Q: What does r2SCAN+rVV10 give for a freestanding (100)-oriented Hf0.5Zr0.5O2 thin film 6 cation layers thick, cut from the ferroelectric orthorhombic Pca2_1 phase (polar axis c, Hf and Zr in alternate planes, 1×2 cell, bare, doped with 2 Gd for Hf and 1 O vacancy per 51 Å² cell, dopants in the middle layers) (remark: not checked against measurements; the doped film is only metastable)?
A: The solution energy (taking up bixbyite Gd2O3 and giving off monoclinic HfO2) is 0.640 eV per Gd.